Simulation summary

[r2SCAN] Ba2RhAgN in P4/mmm: a-axis lattice constant = 5.773 Å, c-axis lattice parameter = 3.799 Å
[LDA] Ba5Ga2Bi5 (110) in C2/m, film thickness 9.0 Å (remark: doubtful: it includes the strain energy of another functional's geometry): surface energy σ = 0.67 J m⁻²
[LDA] GeSiN2O in Pmm2, S substituting for N (next to 1 Ge and 2 Si), 1 in 16: net magnetic moment of the simulation cell (spin only) = 1 μ_B, highest spin moment of any atom = 0.309 μ_B
[HSE06] In2AlAs2Sb (100) in I-4m2, film thickness 8.6 Å: calculated lowest direct bandgap = 1.328 eV
[r2SCAN+rVV10] CdZnS2 in Cm, Bi substituting for Cd (site 1 of 2), 1 in 8: energy of substitution = 2.54 eV
[r2SCAN] PbTe, film with its surfaces parallel to the (11-20) planes, thickness of about 11 Å, with substitution of the outermost Pb by Hg: electron affinity χ = 4.38 eV
[MACE-MPA-0+D3(BJ) (machine-learned potential)] MgCdZn2O4 in P2/m, neutral Cd-on-Mg antisite, 32-atom cell, from the pure elements: E_f = 3.37 eV
[AM05] CsBC2F8 (010) in P21/m, film thickness 7.5 Å: ionization potential = 7.03 eV
[PBEsol] MgLaY in I4mm, (100) surface, 9.4 Å film: density of states within about 0.2 eV of the Fermi energy = 1.277 states/eV per atom
[HSE06] Ca2MgAu3Al4 in C222, Ga substituting for Al (site 1 of 3), 1 in 12: density of states within about 0.4 eV of the Fermi energy = 0.418 states/eV per atom
[rev-vdW-DF2] NbSe2I2 in C2/m, two-dimensional crystal, 1 layer thick: electron affinity χ = 4.32 eV
[LDA] TaCo2Cu in Fm-3m, Nb on the Ta site (Nb_{Ta}), substitution level 1/8: density of states within about 0.4 eV of the Fermi energy = 0.540 states/eV per atom
[HISS] RbAgS3 (001) in C2/c, film thickness 10.5 Å: ionization potential = 5.42 eV
[rVV10] YGaI4 in C2/m: lowest zone-center optical phonon frequency (negative if imaginary) = 34.38 1/cm
[HSE12] Bi2S3 in R-3c: calculated bandgap = 1.95 eV [measured: Bi2S3 (orthorhombic, Pnma): band gap = 1.26 eV (indirect)]
[HSE06] SrRu2Ge2 in I4/mmm, Al substituting for Ge, 1 in 10: density of states within about 0.4 eV of the Fermi energy = 0.272 states/eV per atom
[r2SCAN+D3(BJ)] InGeTe3 in R-3, two-dimensional crystal, number of layers: 2: energy of cleavage = 0.29 J m⁻²
[HSE06] scheelite-type CsTcO4: calculated lowest direct bandgap = 5.346 eV
[PBEsol] BaPd6Sb4 in P-6m2, Cd substituting for Sb (9-fold site), 1 in 12: energy of substitution = 0.65 eV
[HSE06] Ca2MoO5 (100) in C2, film thickness 8.6 Å: average nearest-neighbour interatomic distance = 1.934 Å, vertical distance between the film's topmost and bottommost nuclei = 7.569 Å, minimum distance between any two atoms = 1.755 Å
[r2SCAN] NiCu2Al (11-20) in R3m, film thickness 3.9 Å: surface energy σ = 1.80 J m⁻²
[WC] AlSb (010) in Cm, film thickness 9.6 Å (remark: doubtful: it includes the strain energy of another functional's geometry): surface energy σ = 0.39 J m⁻²
[HISS] BaRhPdSb2 in P4/nmm, (100) surface, 9.4 Å film: calculated bandgap = 0.00 eV
[r2SCAN] NbWMo2C2 in P21: heat of formation = -0.28 eV per atom
[PBEsol] ordered FeGa0.2Al0.8 (110) in P4/mmm, film thickness 6.0 Å: density of states within about 0.2 eV of the Fermi energy = 1.207 states/eV per atom, spin polarization around the Fermi energy = -66.04 %, highest spin moment of any atom = 1.853 μ_B
[PET-MAD-S 1.6 (machine-learned potential)] Sn2Si5 in C2/m: heat of formation = 0.12 eV per atom
[PBEsol] Pb3SnSe4 in I4/mmm, (100) surface, 15.2 Å film (remark: doubtful): surface energy σ = 0.20 J m⁻²
[TASK] PdAuAg, (100) film, about 9 Å thick (on the ordered crystal's own axes): density of states within about 0.2 eV of the Fermi energy = 0.307 states/eV per atom
[r2SCAN+D3(BJ)-ATM] Ag2GeTe3 (010) in Cmc21, film thickness 3.8 Å: surface energy σ = 0.29 J m⁻²
[MACE-MPA-0 (machine-learned potential)] Rh3NiGa2 in P-3m1: bulk modulus B = 199 GPa
[optPBE-vdW] ZrPt7Si2 (100) in I4/mmm, film thickness 4.0 Å: electron work function = 5.16 eV
[HSE06] Mg2CdS2Se (100) in Cmc21, film thickness 6.2 Å: surface energy σ = 0.57 J m⁻²